Calculated properties

At the r2SCAN level, 99Ru Mössbauer spectroscopy of CeRu4Sn6 (I-42m, No. 121) shows an isomer shift at Ru nuclei with respect to a metallic Ru absorber of -0.49 mm/s, a signed quadrupole coupling constant (QCC) of Ru of 0.38 mm/s, a Vzz(Ru) of 4.92 ×10²¹ V/m² and an EFG asymmetry (Ru) of 0.00.
According to r2SCAN, the 99Ru Mössbauer spectrum of Y2FeRu3 (R-3m) has an isomer shift at Ru nuclei with respect to a metallic Ru absorber of 0.14 mm/s, a signed quadrupole coupling constant (QCC) of Ru of 0.26 mm/s, a Vzz(Ru) of 3.41 ×10²¹ V/m² and an EFG asymmetry (Ru) of 0.63.
According to r2SCAN, 99Ru Mössbauer spectroscopy of Bi2NiRuO6 (P2_1/c, No. 14) has an isomer shift at Ru nuclei with respect to a metallic Ru absorber of -0.31 mm/s, a signed quadrupole coupling constant (QCC) of Ru of 0.73 mm/s, a Vzz(Ru) of 9.43 ×10²¹ V/m² and an EFG asymmetry (Ru) of 0.16.
At the r2SCAN level, 99Ru Mössbauer spectroscopy of TaRuRhPd (Pmmm, No. 47) shows an isomer shift at Ru nuclei with respect to a metallic Ru absorber of -0.12 mm/s, a signed quadrupole coupling constant (QCC) of Ru of -0.31 mm/s, a Vzz(Ru) of -3.98 ×10²¹ V/m² and an EFG asymmetry (Ru) of 0.50.
According to r2SCAN, 99Ru Mössbauer spectroscopy of ScHfRuAl (P4mm, No. 99) has an isomer shift at Ru nuclei with respect to a metallic Ru absorber of -0.06 mm/s, a signed quadrupole coupling constant (QCC) of Ru of 0.06 mm/s, a Vzz(Ru) of 0.76 ×10²¹ V/m² and an EFG asymmetry (Ru) of 0.00.
At the r2SCAN level, 99Ru Mössbauer spectroscopy of Sc2Mn3Ru (P6_3/mmc, No. 194) shows an isomer shift at Ru nuclei with respect to a metallic Ru absorber of 0.10 mm/s, a signed quadrupole coupling constant (QCC) of Ru of -0.51 mm/s, a Vzz(Ru) of -6.55 ×10²¹ V/m² and an EFG asymmetry (Ru) of 0.95.
According to r2SCAN, 99Ru Mössbauer spectroscopy of Ca2RuNbO6 (P2_1/m, No. 11) has an isomer shift at Ru nuclei with respect to a metallic Ru absorber of -0.59 mm/s, a signed quadrupole coupling constant (QCC) of Ru of 0.29 mm/s, a Vzz(Ru) of 3.69 ×10²¹ V/m² and an EFG asymmetry (Ru) of 0.24.
According to r2SCAN, 99Ru Mössbauer spectroscopy of Ni9RuAl2 (P4/mmm, No. 123) has an isomer shift at Ru nuclei with respect to a metallic Ru absorber of -0.03 mm/s, a signed quadrupole coupling constant (QCC) of Ru of 0.10 mm/s, a Vzz(Ru) of 1.25 ×10²¹ V/m² and an EFG asymmetry (Ru) of 0.00.
At the r2SCAN level, 99Ru Mössbauer spectroscopy of Nb5VRu2 (I4/mmm, No. 139) shows an isomer shift at Ru nuclei with respect to a metallic Ru absorber of 0.11 mm/s, a signed quadrupole coupling constant (QCC) of Ru of 0.58 mm/s, a Vzz(Ru) of 7.45 ×10²¹ V/m² and an EFG asymmetry (Ru) of 0.39.
According to r2SCAN, 99Ru Mössbauer spectroscopy of RuO3 (P6_322, No. 182) has an isomer shift at Ru nuclei with respect to a metallic Ru absorber of 0.27 mm/s, a signed quadrupole coupling constant (QCC) of Ru of 0.04 mm/s, a Vzz(Ru) of 0.58 ×10²¹ V/m² and an EFG asymmetry (Ru) of 0.00.
According to r2SCAN, 99Ru Mössbauer spectroscopy of Sc4RuCu2Al (R-3m, No. 166) has an isomer shift at Ru nuclei with respect to a metallic Ru absorber of 0.22 mm/s, a signed quadrupole coupling constant (QCC) of Ru of 0.18 mm/s, a Vzz(Ru) of 2.34 ×10²¹ V/m² and an EFG asymmetry (Ru) of 0.00.
At the r2SCAN level, 99Ru Mössbauer spectroscopy of RuNb4S8 (P6_3/mmc, No. 194) shows an isomer shift at Ru nuclei with respect to a metallic Ru absorber of -0.63 mm/s, a signed quadrupole coupling constant (QCC) of Ru of 0.56 mm/s, a Vzz(Ru) of 7.29 ×10²¹ V/m² and an EFG asymmetry (Ru) of 0.00.
According to r2SCAN, the 99Ru Mössbauer spectrum of CrCoRu2 (P4/mmm) has an isomer shift at Ru nuclei with respect to a metallic Ru absorber of 0.06 mm/s, a signed quadrupole coupling constant (QCC) of Ru of 0.24 mm/s, a Vzz(Ru) of 3.04 ×10²¹ V/m² and an EFG asymmetry (Ru) of 0.41.
According to r2SCAN, 99Ru Mössbauer spectroscopy of LaRu (Pnma, No. 62) has an isomer shift at Ru nuclei with respect to a metallic Ru absorber of 0.29 mm/s, a signed quadrupole coupling constant (QCC) of Ru of 0.34 mm/s, a Vzz(Ru) of 4.44 ×10²¹ V/m² and an EFG asymmetry (Ru) of 0.19.
According to r2SCAN, 99Ru Mössbauer spectroscopy of Y2Co3Ru (R-3m, No. 166) has an isomer shift at Ru nuclei with respect to a metallic Ru absorber of 0.14 mm/s, a signed quadrupole coupling constant (QCC) of Ru of -0.28 mm/s, a Vzz(Ru) of -3.65 ×10²¹ V/m² and an EFG asymmetry (Ru) of 0.00.
At the r2SCAN level, 99Ru Mössbauer spectroscopy of Zr3Ru2Pd (P4/mmm, No. 123) shows an isomer shift at Ru nuclei with respect to a metallic Ru absorber of 0.01 mm/s, a signed quadrupole coupling constant (QCC) of Ru of 0.10 mm/s, a Vzz(Ru) of 1.29 ×10²¹ V/m² and an EFG asymmetry (Ru) of 0.00.